Calculated properties

compound  space group  functional  volumetric mass density [g/cm3]  formation energy ΔEcp relative to the most competing phases [meV per atom]  cohesion energy [eV atom⁻¹]
AgAuF5  C2/c  r²SCAN  5.79  14  2.77